r²SCAN+U gives CrTiV₂O₆ (space group R3) a nearest-neighbour Ti–O distance of 1.91 Å, a nearest-neighbour Cr–O distance of 1.97 Å and a nearest-neighbour V–O distance of 1.97 Å.
GW (G₀W₀@r²SCAN) gives scheelite-type BaWO₄ a computed smallest direct gap of 7.42 eV, a renormalisation factor Z at the valence-band maximum of 0.77, a quasiparticle weight at the conduction band minimum of 0.82, a bandgap calculated with spin–orbit coupling (SOC) of 7.29 eV and a computed smallest direct gap including spin–orbit coupling (SOC) of 7.37 eV.
r²SCAN+rVV10 gives C3H6N14O2 (space group P-1) a ⟨q_Bader⟩(C) of 1.30 e, a ⟨q_Bader⟩(H) of 0.53 e, a ⟨q_Bader⟩(O) of -0.66 e and a ⟨q_Bader⟩(N) of -0.41 e.
r2SCAN gives BaLaRuIn2 (space group P4/mmm) a density of states at the Fermi level of 0.76 per eV per atom.
r2SCAN predicts that BaMg6Si2 (space group P4/mmm) has a reflectance at 450 nm of 67 %, a reflectance at 550 nm of 64 %, a reflectance at 633 nm of 66 % and a reflectance at 650 nm of 65 %.
r2SCAN predicts that TiIr (space group Amm2) has a bare intraband plasma frequency ħω_p of 3.87 eV, a minimum Drude plasma frequency over polarization directions of 3.33 eV, a lowest volume plasmon energy E_p of 12.85 eV, a fraction of incident sunlight absorbed by an opaque specimen of 43 %, a luminous transmittance of a 10 nm thick film of 17 % and a hyperbolic bandwidth of 0.00 eV.
r2SCAN predicts that TiPd₆Al₅ (space group Immm) has a Ti 3d PDOS per atom integrated over occupied states of 2.7, an occupied Ti 3d band center relative to the Fermi level of -2.61 eV, a Pd 4d PDOS per atom integrated over occupied states of 9.3, an occupied Pd 4d band center relative to the Fermi level of -4.14 eV, an Al 3p PDOS per atom integrated over occupied states of 2.2 and an occupied Al 3p band center relative to the Fermi level of -4.12 eV.
r2SCAN gives MgNi₂In (space group P4/mmm) a reflectance at 450 nm of 36 %, a reflectance at 550 nm of 45 %, a reflectance at 633 nm of 50 % and a reflectance at 650 nm of 52 %.
r2SCAN predicts that potassium rhodizonate (KC₃O₃) has a 44 component of the elastic stiffness tensor in Voigt notation of 3.3 GPa, a 55 component of the elastic stiffness tensor in Voigt notation of 10.8 GPa and a 66 component of the elastic stiffness tensor in Voigt notation of 6.9 GPa.
r2SCAN predicts that Ba₂Ru₂Ga₅ (space group P4/mmm) has an electric field gradient V_zz at Ru of 2.19 ×10²¹ V/m², a quadrupole asymmetry parameter for ruthenium of 0.00, a magnitude of e²qQ/h at the Ru site of 24.3 MHz and a position of the highest-frequency peak in the ruthenium NQR spectrum of 7.30 MHz.
r²SCAN+rVV10 gives RbCaZnBr₅ (space group C2/c) a hole effective mass along [101] of 1.6 m₀, a b-axis hole mass m_h,b of 4.2 m₀ and a hole effective mass m_h* at 6° to the [10−1] axis of 4.7 m₀.
r2SCAN gives PtAg5 (space group P4/mmm) a volume of 16.9 Å³ per atom.